Formula & Theory & Ti-Cl bond length within the adsorbate [Å] \\
\hline
Ti(N(CH3)2)2(NH3)Cl2 adsorbed on N/Ti-terminated TiN(100) & rev-vdW-DF2 & 2.42 \\
Ti(N(CH3)2)Cl adsorbed on Al-terminated γ-TiAl(110) & rev-vdW-DF2 & 2.33 \\